Calculated properties

Formula  Symmetry  System  Functional  r2SCAN resistivity of a square wire of width 8 nm at room temperature, including any spin-orbit correction [μΩ·cm]
rhombohedral Ti₄ZrC₅  R3̄m  spin-orbit: if heavy  r²SCAN  48.1
LiCo2Si  Fm-3m  spin-orbit: if heavy  r²SCAN  12.9